Simulation summary

Formula, Space group, Case, Theory, Remark, WF [eV], measured
TaS2, -, sheet, DFT-PBE, -, 5.0, -
silicon carbide, #8, "(0 1 0) slab, 7.0 Å thick", DFT-PBE, -, 4.8, "SiC (phase not stated): work function = 3.5 eV (effective Richardson value, thermionic emission)"
CoCuSi4, R-3m, "(11-20) surface, 5.8 Å film", DFT-PBEsol, -, 5.0, -
MoTa, -, "(010) thin film, parent-cubic {110} orientation, with a thickness of about 9 Å", DFT-PBE, -, 4.7, -
Si4TiZr, #38, "(0 1 0) slab, 5.4 Å thick", DFT-r2SCAN, -, 4.4, -
InNi2Zr2, #127, "(1 0 0) slab, 10.7 Å thick", DFT-PBEsol, -, 3.7, -
orthorhombic PdSn, -, "(0 0 1) slab, 12.6 Å thick", DFT-PBE, -, 4.2, -
B2 CoHf, -, "(1 1 0) slab, 11.0 Å thick", rev-vdW-DF2, not the ground state, 4.2, -
IrO4Ti, #119, "(1 0 0) slab, 3.9 Å thick", vdW-DF2, -, 6.6, -
Fe3Ni2, I4/mmm, "(110) surface, 5.3 Å film", DFT-PBEsol, -, 4.3, -
AgMg, #166, "(11-20) slab, 4.5 Å thick", BLYP, -, 2.8, -
FeNiS4, #10, "(1 1 0) slab, 5.4 Å thick", optB88-vdW, doubtful, 4.9, -
ScNbSi2, Pmn21, "(100) surface, 7.4 Å film", MS2, -, 3.8, -
Ni3Sn4, #12, "(0 0 1) slab, 15.0 Å thick", DFT-PBEsol, -, 4.4, -
1T-TiSe2, P-3m1, "sheet, 5 layers", DFT (LDA), -, 5.6, -
zinc-blende boron antimonide, -, "(1 1 0) slab, 5.5 Å thick", vdW-DF-cx, -, 5.3, -
Janus PtSSe, #156, "two-dimensional crystal, 4L", PBE+D3(BJ), doubtful, 5.6, -
MgTi, #221, "(1 1 0) slab, 14.1 Å thick", DFT-PBE, -, 3.0, -
C54 titanium disilicide, -, "(0 0 1) slab, 4.3 Å thick", WC, -, 4.0, TiSi2 (Fddd): work function = 4 eV (approximate mid-value of reported values)
B2 MgAu, Pm-3m, "(110) surface, 16.1 Å film", PBE+D3, -, 4.1, -
ReSTe, #216, "(0 0 1) slab, 5.0 Å thick", DFT-PBE, -, 4.6, -
NbVC, P3m1, "(11-20) surface, 4.5 Å film", DFT-PBEsol, -, 3.6, -
Cu2Pt, #139, "(1 0 0) slab, 6.9 Å thick", DFT-PBEsol, -, 4.7, -
Fe5Mn, #10, "(1 0 0) slab, 7.2 Å thick", DFT-PBEsol, doubtful, 4.1, -